DFT (PBEsol) predicts that BaCuSeF (P4/nmm) has a V/N of 20 A^3/atom.